{"formula": "TiTaAl₄ (0 1 0)", "sg": "Amm2", "case": "film 7.8 angstroms in thickness", "xc": "DFT (PBE)", "workfunction [eV]": 4.34}
{"formula": "Ru₂PtCoAl₂ (1 1 0)", "sg": "P4mm", "case": "film 6.2 angstroms in thickness", "xc": "r2SCAN meta-GGA", "remark": "doubtful", "workfunction [eV]": 4.87}
{"formula": "fcc rhodium metal (3 1 1)", "case": "film 9.1 angstroms in thickness", "xc": "DFT (PBEsol)", "workfunction [eV]": 4.94, "lab value": "Rh (fcc, Fm-3m): work function = 4.75 eV (polycrystal)"}
{"formula": "CrAu₃ (1 1 1)", "sg": "Pm3̄m", "case": "film 9.3 angstroms in thickness", "xc": "DFT (PBEsol)", "workfunction [eV]": 5.05}
{"formula": "B2 RuAl", "sg": "Pm-3m", "case": "(110) surface, 17.0 Å film", "xc": "DFT (PBE)", "workfunction [eV]": 4.71}
{"formula": "LiSn₂As₂", "case": "thin (112̄0)-oriented layer, thickness ~8 Å, Al replacing the outermost Sn atoms", "xc": "DFT (PBEsol)", "workfunction [eV]": 4.58}
{"formula": "L12 VIr₃ (1 1 1)", "case": "film 11.0 angstroms in thickness", "xc": "DFT (PBE)", "workfunction [eV]": 5.13}
{"formula": "TiSi (titanium monosilicide)", "case": "thin (100)-oriented layer, thickness ~13 Å, C replacing the outermost Si atoms", "xc": "DFT (PBEsol)", "workfunction [eV]": 3.02}
{"formula": "GeSc₂SeTe₃", "case": "neutral Se vacancy (VSe) in a sheet, 28-atom supercell", "xc": "DFT-LDA", "remark": "doubtful", "workfunction [eV]": 4.79}
{"formula": "NbH (niobium monohydride)", "case": "thin (001)-oriented layer, thickness ~8 Å, F replacing the outermost H atoms", "xc": "DFT (PBEsol)", "workfunction [eV]": 5.15}
{"formula": "Mg₆SiSn₂ (0 0 1)", "sg": "Immm", "case": "film 7.0 angstroms in thickness", "xc": "DFT-LDA", "remark": "doubtful", "workfunction [eV]": 4.36}
{"formula": "LiZn", "case": "thin (111)-oriented layer, thickness ~14 Å, Pd replacing the outermost Li atoms", "xc": "DFT (PBEsol)", "workfunction [eV]": 4.71}
{"formula": "Fe4Ni", "sg": "Fmmm", "case": "(010) surface, 8.0 Å film", "xc": "DFT (PBE)", "workfunction [eV]": 4.76}
{"formula": "rutile VO2", "sg": "P42/mnm", "case": "(100) surface, 11.3 Å film", "xc": "DFT (PBEsol)", "workfunction [eV]": 5.73, "lab value": "VO2 (P21/c): work function = 4.81 eV"}
{"formula": "PtNiGe₂ (1 0 0)", "sg": "Pmn2₁", "case": "film 3.6 angstroms in thickness", "xc": "DFT (PBEsol)", "workfunction [eV]": 4.96}
{"formula": "Fe₂PtNi (1 1 0)", "sg": "Pmmm", "case": "film 8.5 angstroms in thickness", "xc": "DFT (PBEsol)", "workfunction [eV]": 5.13}
{"formula": "Ni3GeSi2", "sg": "Pmmn", "case": "(001) surface, 14.3 Å film", "xc": "DFT (PBE)", "workfunction [eV]": 4.14}
{"formula": "CuGaI₄", "sg": "C2/m", "case": "two-dimensional structure, 3-layer slab", "xc": "PBE+D3(BJ)", "workfunction [eV]": 4.99}
{"formula": "SrSnP", "case": "(100) film, about 9 Å thick (on the ordered crystal's own axes), with Cd for the outermost Sn", "xc": "r2SCAN+rVV10", "workfunction [eV]": 3.75}
{"formula": "Ta5NbN6", "sg": "P-62m", "case": "(10-10) surface, 4.5 Å film", "xc": "r2SCAN meta-GGA", "workfunction [eV]": 4.70}
{"formula": "Sc₂Ni₂Sn (1 0 0)", "sg": "P4/mbm", "case": "film 7.0 angstroms in thickness", "xc": "DFT-LDA", "workfunction [eV]": 3.14}
{"formula": "CuInO2", "sg": "R3m", "case": "(11-20) surface, 5.1 Å film", "xc": "DFT (PBEsol)", "workfunction [eV]": 4.73}
{"formula": "MgLiSn", "sg": "F-43m", "case": "(110) surface, 6.7 Å film", "xc": "DFT-LDA", "workfunction [eV]": 3.25}
{"formula": "NbN", "case": "(11-20) film, about 7 Å thick, with V for the outermost Nb", "xc": "DFT (PBEsol)", "workfunction [eV]": 4.13}